crystal	system	method	electron affinity (EA) [eV]
α-Ti4Bi2O11(20-1) slab	outermost layer O (out of BiTiO2), subsurface BiTiO (out of BiTiO2) and O, from the bulk band edges	hybrid DFT (HSE06)	3.27